Calculated properties

| compound | case | method | remark | combined contribution of all aluminum atoms to the net spin magnetisation [electrons] | combined contribution of all hydrogen atoms to the net spin magnetisation [electrons] | combined contribution of all oxygen atoms to the net spin magnetisation [electrons] | combined contribution of all zinc atoms to the net spin magnetisation [electrons] |
|---|---|---|---|---|---|---|---|
| sapphire (Al2O3) | (Zn_Al–H_i) defect complex, charge state -1, total spin 1/2, approximate point group C3 | HSE06 | this charge is never the stable one | 0.01 | 0.63 | 0.33 | 0.03 |